According to PBE, TiHfSrBaO6 (space group I-4) (remark: doubtful) has a hole conductivity effective mass (directional harmonic mean) of 1.320 m_0.
At the AM05 level, AlInO3 (space group R3c) shows a hole conductivity effective mass (directional harmonic mean) of 2.997 m_0.